formula, space group, system, method, remark, result
one K adatom on free-standing monolayer h-BN with a Stone-Wales defect, -, "adsorption from the upper side, relaxed", r2SCAN+rVV10, this method missed its lab check; the atom heals the defect, height above the sheet's mid-plane 3.25 Å
the gas-phase silylation IrCl3 + SiH4 → Ir(SiH3)Cl2 + HCl, -, -, transition-state theory with Eckart tunneling on PW6B95-D3(BJ)//ωB97X-D3(BJ), "not checked against measurements; in ωB97M-V at 300 °C it's limited by collisions, so only an upper bound; overstated, as the saddle lies below the reactants; strong spin-orbit coupling is left out", "log10 of the rate constant in cm³ molecule⁻¹ s⁻¹ (100 °C, high-pressure limit) -9.4; log10 of the rate constant in cm³ molecule⁻¹ s⁻¹ (200 °C, high-pressure limit) -9.4; log10 of the rate constant in cm³ molecule⁻¹ s⁻¹ (300 °C, high-pressure limit) -9.5; log10 of the rate constant in cm³ molecule⁻¹ s⁻¹ (400 °C, high-pressure limit) -9.7"
OH-functionalized amorphous SiO2 at 4.1 OH/nm², -, "etch step (*O)SiF3 + H2S(g) → *OH + SiF3(SH)(g) (H2S breaking the last Si-O back bond; once the site has reacted with 2 HF), reacting Si initially has nearest neighbors F at 1.56, 1.57 and 1.57 Å and O at 1.60 Å and loses its bond to the one at 1.60 Å, 1.45 nm² cell", transition-state theory on HSE06-D3(BJ)//r2SCAN+rVV10 with a ωB97M-V cluster correction, "r2SCAN+rVV10 missed its lab check on barriers; one patch of a glass that a learned potential made; one site of one small amorphous model; the surface is metastable, as it has a lower form", "log10 of the rate of crossing the barrier in s⁻¹ (from the gas at 1 Torr, per free site, 25 °C) -19.7; log10 of the rate of crossing the barrier in s⁻¹ (from the gas at 1 Torr, per free site, 250 °C) -10.5; log10 of the rate of crossing the barrier in s⁻¹ (from the gas at 1 Torr, per free site, 600 °C) -5.4; log10 of the rate constant of crossing the barrier in s⁻¹ (from the adsorbed state, 25 °C) -16.4; log10 of the rate constant of crossing the barrier in s⁻¹ (from the adsorbed state, 250 °C) -4.5; log10 of the rate constant of crossing the barrier in s⁻¹ (from the adsorbed state, 600 °C) 1.8"
reactant complex of the gas-phase ligand exchange Ir(EtCp)(chd) + AlCl3 → Ir(chd)Cl + Al(EtCp)Cl2, -, "singlet; chd: 1,3-cyclohexadiene", PBE0-D3(BJ)//ωB97X-D3(BJ), not checked against measurements, enthalpy at 298 K relative to the separated reactants -75.2 kJ/mol
monoclinic ZrO2, "P2_1/c, #14", "oxygen-oxygen pair (O_i–O_i), charge -2, atom: O with 3 Zr at 2.08 to 2.28 Å and 4 O at 2.40 to 2.62 Å, 2.4 Å from the defect", r2SCAN, -, Bader charge of O (ground state) -1.29 e; change in the Bader charge of O (from the perfect crystal) 0.01 e
the reaction Ti(N(CH3)2)2Cl* + AlH3Cl* → TiH(N(CH3)2)2Cl* + AlH2Cl* on Al-terminated γ-TiAl(110), -, -, RPBE//rev-vdW-DF2, this method puts whole depositions too far uphill; a bond is so stretched that an adsorbate may be little more than its pieces, reaction energy (each species adsorbed separately) -0.07 eV
amorphous In-Zn oxide (In:Zn = 5:1), -, "In atom (bonded to 6 O at 2.07 to 2.33 Å), defect-free, quenched sample 1", LAK on r2SCAN geometries, "such values missed their lab check, which had only other elements; a learned potential made the glass", quadrupole coupling C_Q of ¹¹⁵In 334 MHz
the reactant complex of the gas-phase ligand exchange AlF3 + SiH2I2 → AlF2I + SiH2FI, -, singlet, PBE0-D3(BJ)//ωB97X-D3(BJ), not checked against measurements, enthalpy at 298 K relative to the separated reactants -57.7 kJ/mol